* Mg$_2$ZnCd$_3$SSe$_5$ in P3m1: PET-OMAD-S (machine-learned potential) G$_{VRH}$ 13.89 GPa, VRH Young's modulus 38.19 GPa, elastic stiffness constant C$_{11}$ 67.79 GPa, elastic stiffness constant C$_{12}$ 42.55 GPa, elastic stiffness constant C$_{13}$ 37.54 GPa, elastic stiffness constant C$_{33}$ 87.16 GPa
* Ba$_3$SrMn$_4$O$_{12}$ in P$\bar{3}$m1: SevenNet-l3i5 (machine-learned potential) (remark: not the ground state) G$_{VRH}$ 58.35 GPa, VRH Young's modulus 147.5 GPa, maximum phonon frequency at Γ (simulation cell) 593.6 1/cm, polycrystalline Poisson's ratio ν (Hill average) 0.264, polycrystalline longitudinal sound velocity 5.636 km s⁻¹, transverse wave speed c$_T$ in a polycrystalline solid 3.192 km s⁻¹